Computed values

compound & symmetry & system & theory & bulk modulus B [GPa] & measured \\
\hline
tetragonal HfVSb & I4/mmm & - & HSE06 & 141 & - \\
trigonal Tl2Te (thallous telluride) & P-3m1 & - & PET-OMAD-S (machine-learned potential) & 22 & - \\
hexagonal LiTaO2 & P63/mmc & - & LDA & 184 & - \\
tetragonal HfGeO4 (hafnium germanate) & I-4m2 & on the lattice of TiGeO4 & PBEsol & 284 & unstrained HfGeO4 (I41/a): bulk modulus 242 GPa \\
rhombohedral Ru2AgCu4 & R3m & - & SevenNet-0 (machine-learned potential) & 123 & - \\
orthorhombic CoMoIrRh & Pmmm & - & PBEsol & 318 & - \\
trigonal SiC (carborundum) & P3m1 & - & HSE06 & 221 & SiC (phase not stated): bulk modulus 230.2 GPa (Birch-Murnaghan fit to 68.4 GPa with K0' = 4, diamond anvil cell compression) \\
tetragonal ordered Cd0.2Hg0.8Se0.4Te0.6 & I-4m2 & - & SG4 & 44 & - \\
TiV2C2 & Immm & - & MACE-MPA-0 (machine-learned potential) & 197 & - \\
CoPdAs & P4/nmm & - & PBEsol & 189 & - \\
orthorhombic Cs2CdClI3 & Immm & - & PBEsol & 15 & - \\
NiAl2 & Fm-3m & - & LDA & 127 & - \\